crystal	symmetry	case	functional	remark	result
tetragonal ZnIn<sub>2</sub>GeN<sub>4</sub>	I-42m, #121	-	hybrid DFT (HSE06)	doubtful: it includes the strain energy of another functional's geometry	formation energy 0.0 eV per atom
tetragonal Ag<sub>4</sub>Zn<sub>5</sub>Al	P4/mmm, #123	(110)-oriented surface, 7.9 Å film	AM05	-	work function 3.9 eV
orthorhombic Ba<sub>3</sub>Cd<sub>4</sub>Au<sub>4</sub>	Immm, #71	-	SevenNet-0 (machine-learned potential)	-	volume 28 Å³ per atom
trigonal BaBi<sub>2</sub>O<sub>6</sub>	P-31m, #162	(11-20)-oriented surface, 8.4 Å film	hybrid DFT (HSE06)	-	electron affinity 5.4 eV
orthorhombic lithium arsenide	Immm, #71	-	evGW@r2SCAN	-	computed band gap 2.1 eV
orthorhombic Ti<sub>3</sub>Sn	Cmcm, #63	(110)-oriented surface, 10.0 Å film	r2SCAN+D3(BJ)+SOC	-	computed band gap 0.0 eV
SrCo2Ga2	I4/mmm	(100) surface, 4.1 Å film	HISS	doubtful	work function 3.3 eV
tetragonal ZrAu<sub>2</sub>Al<sub>2</sub>	P4/nmm, #129	(100)-oriented surface, 4.1 Å film	DFT (r2SCAN)	-	surface energy 1.3 J/m²
orthorhombic Ta<sub>5</sub>Ru	Cmmm, #65	(010)-oriented surface, 20.5 Å film	DFT-LDA	-	density of states within about 0.2 eV of the Fermi level 0.884 states/eV per atom
Sc2Mn2Ga2C	C2/m	(100) surface, 8.7 Å film	r2SCAN+rVV10	-	net magnetic moment 0.8 μB per atom
orthorhombic WPt<sub>5</sub>	Cmmm, #65	-	optB88-vdW	-	computed band gap 0.0 eV
tetragonal terbium oxychloride	P4/nmm, #129	(100)-oriented surface, 3.9 Å film	DFT (PBEsol)	-	mean distance to the nearest neighbour 2.377 Å; distance between the film's outermost nuclei 2.935 Å; shortest distance between two atoms 2.152 Å
monoclinic Ga<sub>7</sub>P<sub>3</sub>Sb<sub>4</sub>	Cm, #8	B<sub>Ga</sub> defect (site 1 of 7), 1 in 21	mBEEF	doubtful: it includes the strain energy of another functional's geometry	substitution energy 1.1 eV
monoclinic Cr<sub>2</sub>Ag<sub>2</sub>SbS<sub>6</sub>	C2/m, #12	(010)-oriented surface, 10.7 Å film	PBEsol+U+SOC	-	largest spin moment on one atom 3.098 μB; largest orbital moment on one atom, in size 0.027 μB
rhombohedral Pd<sub>2</sub>Ni<sub>2</sub>Zn<sub>3</sub>	R-3m, #166	-	TM	doubtful: it includes the strain energy of another functional's geometry	formation energy -0.3 eV per atom
RbSeS2	P1	-	DFT (r2SCAN)	doubtful: it relaxed to a cell whose proportions differ from the given one's by over 8%	formation energy -0.6 eV per atom
monoclinic SnPtO<sub>4</sub>	P2/m, #10	Sb<sub>Sn</sub> defect, 1 in 4	SCAN+rVV10	doubtful: it includes the strain energy of another functional's geometry	substitution energy 1.4 eV
tetragonal MgIn<sub>2</sub>SnAs<sub>4</sub>	I-42m, #121	Bi<sub>Mg</sub> defect, 1 in 5	revTPSS	doubtful: it includes the strain energy of another functional's geometry	substitution energy 2.7 eV
MgYSn2	I-42m	neutral Mg interstitial, 32-atom cell, from the pure elements	LAK	doubtful: it includes the strain energy of another functional's geometry	formation energy 1.2 eV
monoclinic Zr<sub>2</sub>RhAu<sub>6</sub>	C2/m, #12	(001)-oriented surface, 18.7 Å film	hybrid DFT (HSE06)	-	work function 4.6 eV
tetragonal Li<sub>2</sub>HgSiSe<sub>4</sub>	I-42m, #121	-	r2SCAN+rVV10	-	hole mass (harmonic mean over directions) 1.267 m_e
YbAl<sub>2</sub>Ge<sub>2</sub>	-	(0001) slab, about 14 Å thick, with In for the outermost Al	hybrid DFT (HSE06)	-	computed band gap 0.0 eV
Fe5Si	Cmmm	(010) surface, 5.9 Å film	N12	-	work function 4.8 eV
cubic KNa<sub>2</sub>P	Fm-3m, #225	(110)-oriented surface, 7.6 Å film	hybrid DFT (HSE06)	-	mean distance to the nearest neighbour 2.977 Å; distance between the film's outermost nuclei 5.495 Å; shortest distance between two atoms 2.833 Å